monoclinic PdC2O4 (P2_1/c), in the unit cell of NiC2O4 by r²SCAN -> density of states within about 0.4 eV of the Fermi energy 0.222 states/eV per atom
Ga6AlAs6Sb (R3m), +1.5% biaxial strain in the (11-20) plane by r²SCAN -> c lattice constant 70.61 Å, density ρ 4.994 g/cm^3, average nearest-neighbor distance ⟨d_NN⟩ 2.487 Å, shortest Ga–neighbor distance in the first coordination shell 2.469 Å, largest Ga–ligand distance in the first coordination shell 2.681 Å, (11-20) out-of-plane strain -0.736 %